Simulation summary

formula; functional; minimum adsorbate–surface C–Rh distance [Å]; minimum adsorbate–surface O–Rh distance [Å]; length of the longest C-C bond within the adsorbed species [Å]; max. C-O bond length (adsorbate) [Å]
CH2C(O)CHC(CH2)O/Rh(211); rev-vdW-DF2; 2.12; 2.05; 1.47; 1.32